Formula & Case & Functional & Remark & Initial-state Si 2p binding-energy shift (relative to the mean line inside the Si) [eV] \\
\hline
SiO2/Si(001) stack & model's only Si atom bonded to three O and one H in the amorphous SiO2 in a stack & PBEsol on HSE06 geometries & atoms' shifts narrowly missed their lab check; one small model of the interface; the frozen core made Si's shifts 12% too large in test molecules; includes this model's interface dipole & 0.91 \\